When interstitial H in LiNbO2 [P63/mmc] is calculated with r2SCAN, against HSE06's band edges, the donor ionization energy ΔE$_{D}$ from the conduction band edge is 0.85 eV, the acceptor level above the VBM is 1.93 eV and the ionisation energy of the defect's deepest level with respect to the closer band edge is 0.85 eV. When As incorporated on the Se sublattice in LiCuZnAl$_{2}$Se$_{2}$S$_{3}$ [C222$_{1}$] is calculated with r2SCAN, against HSE06's band edges, the donor ionization energy ΔE$_{D}$ from the conduction band edge is 2.72 eV, the acceptor level above the VBM is 1.12 eV, the ionisation energy of the defect's deepest level with respect to the closer band edge is 1.12 eV, the acceptor-related photoluminescence band maximum ħω_max is 1.65 eV and the classical energy barrier to non-radiative capture at the defect is 1.58 eV. When Ni at an interstitial site in Hf$_{5}$Ge$_{2}$Si$_{3}$O$_{20}$ [I$\bar{4}$] is calculated with r2SCAN, against HSE06's band edges, the donor ionization energy ΔE$_{D}$ from the conduction band edge is 2.94 eV, the ionisation energy of the defect's deepest level with respect to the closer band edge is 3.31 eV and the acceptor level above the VBM is 5.14 eV. When H at an interstitial site in AgCu$_{2}$NbTe$_{4}$ [P$\bar{4}$2m] is calculated with r2SCAN+rVV10, against HSE06's band edges, the donor ionization energy ΔE$_{D}$ from the conduction band edge is 0.93 eV, the acceptor level above the VBM is 0.73 eV, the ionisation energy of the defect's deepest level with respect to the closer band edge is 0.71 eV and the ΔE$_{form}$(H_i, q = +1) at the VBM is 1.41 eV.